According to DFT-PBEsol, a slab cut parallel to the (11-20) plane of Ir2 O6 Y1 (~10 Å thick, indexed on the ordered crystal's axes, outermost O replaced by S) has a mean distance to the closest neighbouring atom of 2.043 Å, a thickness t measured between outermost atomic centres of 10.60 Å and a nearest-neighbour distance from a substitution site to the rest of the slab of 2.214 Å.

According to r2SCAN+rVV10, a neutral fluorine monovacancy (V_F) (1-fold site) in Cl2 F12 Pb7 (space group #174) (calculated in a cell of 42 atoms) has a net μ_spin per cell of 1 Bohr magnetons and a max. atomic spin moment m_s of 0.102 Bohr magnetons.

According to SevenNet-0 (machine-learned potential), a neutral Pt-on-Si antisite (next to 2 Mo, 4 Pt and 2 Si) in MoPt2Si3 (space group Pmc21) (24-atom cell, from the pure elements) has a ΔE_f of 0.32 eV.

At the rMS-RPBEl level, Hg substituting for Al (next to 9 Al and 3 Cu) in Ag3Cu2Al3 (space group R3m) (1 in 12) (remark: doubtful: it includes the strain energy of another functional's geometry) shows a substitution energy E_sub of 0.58 eV.

According to DFT (LDA), a neutral silver monovacancy (V_Ag) (site 1 of 2) in Ag2 Ge1 In2 Se6 (space group #9) (44-atom host supercell, chemical potentials taken from the elemental phases) (remark: doubtful: it includes the strain energy of another functional's geometry) has a ΔE_f of 0.90 eV.

According to DFT (LDA), an indium dopant on a nickel site (In_Ni) in CuAl2-type Ta₂Ni (space group #140) (1/8 substitution) has a N(E) within ~0.4 eV of E_F of 0.947 states/eV per atom.

According to BEEF-vdW, the (11-20) surface of Ti4BiN2S (space group P-6m2) (6.4 Å film) (remark: doubtful: it includes the strain energy of another functional's geometry) has a surface formation energy of 1.34 J/m^2.

At the PET-OMat-S (machine-learned potential) level, Ag1 V1 Zr1 (space group #129) (remark: without LO-TO splitting) shows an ω_max(Γ) of 254 cm^-1.